Simulation summary

With PBEsol on HSE06 geometries, we obtain for the model's 40 As atoms bonded to four Ga in the GaAs in a stack of HfO2-covered, gallium-terminated GaAs(001) (remark: atoms' shifts narrowly missed their lab check; one small model of the interface) a mean initial-state As 3d binding energy shift relative to the average in the GaAs interior of -0.04 eV, a minimum arsenic 3d binding energy shift excluding final-state effects, measured from the average line inside the GaAs of -0.33 eV and a maximum initial-state As 3d binding energy shift relative to the average line inside the GaAs of 0.06 eV.

With PBEsol on HSE06 geometries, we obtain for the model's 2 As atoms bonded to one Al, one Ga, one H and one In in the In0.5Ga0.5As in a stack of Al2O3-covered, arsenic-terminated In0.5Ga0.5As(001) (remark: atoms' shifts narrowly missed their lab check; one small model of the interface; the alloy is an ordered stand-in) a mean initial-state As 3d binding energy shift relative to the average in the In0.5Ga0.5As interior of 0.16 eV, a minimum arsenic 3d binding energy shift excluding final-state effects, measured from the average line inside the In0.5Ga0.5As of 0.02 eV and a maximum initial-state As 3d binding energy shift relative to the average line inside the In0.5Ga0.5As of 0.30 eV.